Simulation summary

| crystal | symmetry | theory | effective mass of electrons [m_0] |
|---|---|---|---|
| Cu2CeRb2Se4 | C2/m | r2SCAN+rVV10 | 22.00 |